Simulation summary

formula; symmetry; system; functional; remark; surface energy [J/m²]
tetragonal CoFe6Si(3 1 2) slab; #123; -; r²SCAN; -; 2.57
monoclinic Al6CoFe5(1 2 1) slab; #10; -; r²SCAN; -; 1.91
Li2TlBi; Fm-3m; (331) surface; r2SCAN+rVV10; -; 0.51
cubic TiSiO4(1 1 1) slab; #216; -; r²SCAN; may be polar; 1.37
orthorhombic ZnGeN2(1 0 0) slab; #33; -; r2SCAN+rVV10; -; 2.06
tetragonal ScAgBa2O4(1 1 0) slab; #123; -; r²SCAN; -; 0.84
monoclinic BeZnSi2N4(0 1 0) slab; #7; -; r²SCAN; -; 2.33
monoclinic AlMnCl6(1 0 1) slab; #5; -; r2SCAN+rVV10; -; 0.19
monoclinic Tb5SiSe5(2 0 -1) slab; #12; -; r2SCAN+rVV10; -; 0.79
CsPrHgSe3; Cmcm; (130) surface; r2SCAN+rVV10; -; 0.39
orthorhombic GaY3O(0 0 1) slab; #63; -; r²SCAN; -; 1.14
NaCuTiS3; Pnma; (110) surface; r²SCAN; -; 0.46
cubic CrSc16Mg7O32(1 0 0) slab; #215; -; r²SCAN; -; 1.35
Hf3Sn2; P4/mbm; (201) surface; r²SCAN; -; 1.41
tetragonal Be5Ti4Zr(0 0 1) slab; #123; -; r2SCAN+rVV10; -; 2.66
tetragonal HgCuAgGeTe4(1 0 1) slab; #82; -; r²SCAN; -; 0.29
cubic InFe7N2(1 1 0) slab; #225; -; r²SCAN; -; 1.65
rock-salt PbPo(1 0 0) slab; -; -; r2SCAN+rVV10; -; 0.33
cubic Ni2Mo3N(1 1 1) slab; #213; without spin polarization; r²SCAN; -; 2.86
tetragonal NbAs(1 1 4) slab; #109; -; r²SCAN; -; 2.10
monoclinic Li4C3(1 0 0) slab; #12; -; r²SCAN; -; 0.77
spinel LiTi2O4; Fd-3m; (111) surface; r²SCAN; -; 1.20
L11 AgSbTe2(01-12) slab; -; -; r2SCAN+rVV10; -; 0.41
triclinic Cr8Y7LuTe8O48(0 1 -1) slab; #2; -; r2SCAN+U; may be polar; 1.37
orthorhombic CuFe2Ge2(1 0 1) slab; #51; -; r²SCAN; -; 1.52
triclinic Mo13V2(1 1 0) slab; #2; -; r²SCAN; -; 3.30
tetragonal In2SeS2(1 0 0) slab; #109; -; r2SCAN+rVV10; -; 0.58
orthorhombic Al4ZnNi2La(1 2 1) slab; #71; without spin polarization; r²SCAN; -; 1.53
NiGa3(NO2)4(NO3)16; P1; (-111) surface; r2SCAN+rVV10; -; 0.20
CaB2C2; I4/mcm; (001) surface; r2SCAN+rVV10; -; 1.57
ScTaN2; P63/mmc; (20-21) surface; r2SCAN+rVV10; -; 2.85
BaSn3O4; P-3m1; (0001) surface; r²SCAN; -; 0.03